Task: estimate the Hartree-Fock+SOC result for GaGeP (P3m1) (+1.5% shear strain between [0001] and [11-20]).
Answer: energy relative to the unstrained structure 0.956 meV per atom and τ 0.921 GPa

Q: What does GFN1-xTB (tight binding) give for orthorhombic Sn$_5$Ge$_4$Si (Imm2, orthorhombic) (+0.75% [001]/[100] shear strain)?
A: The energy relative to the unstrained structure is 0.109 meV per atom and the τ is 0.172 GPa.

Q: What does GFN1-xTB (tight binding) give for rock-salt PbTe (Fm-3m) (+3.6% uniaxial strain along [111], other dimensions held)?
A: The energy relative to the unstrained structure is 14.06 meV per atom and the uniaxial stress (tension positive) is 4.082 GPa.

Q: What does MACE-MPA-0 (machine-learned potential) give for CdMgZnSSe2 (Cc) (+1.5% uniaxial strain along [010], other dimensions held)?
A: The energy relative to the unstrained structure is 1.403 meV per atom and the uniaxial stress (tension positive) is 1.159 GPa.